First-principles data

rev-vdW-DF2 run on atomic Si on the ferromagnetic Ni(111) surface, 2.1 Si/nm², most stable site finished: height of Si relative to the top atomic plane of the clean surface = 1.69 Å, Si–Ni nearest-neighbour distance = 2.22 Å, Bader charge of the silicon atom = 0.57 e, change in the slab's magnetic moment = -1.4 μ_B